First-principles data

| Formula | Space group | System | Functional | Remark | Result |
|---|---|---|---|---|---|
| 2H-MoTe2 | P63/mmc | Br on Te's site, with the pure elements as reservoirs | HSE | not checked against measurements | defect formation energy E^f for a mid-gap Fermi level 0.52 eV; ground-state defect charge for E_F − E_V = E_g/2 1 e; ΔE_f(q = +1) with the Fermi energy at the VBM -0.09 eV; ΔE_f(q = 0) with the Fermi energy at the VBM 0.69 eV; ΔE_f(q = -1) with the Fermi energy at the VBM 1.77 eV |
| 4H-silicon carbide | - | Sc(Si)–F(C), 4H polytype, charge 0, on the C site with 4 Si at 1.89 Å and the Si site with 4 C at 1.89 to 1.90 Å, atom: F with 1 Si at 1.64 Å and 1 Sc at 2.01 Å, part of the defect | r²SCAN | - | ground-state Bader charge of F -0.91 e |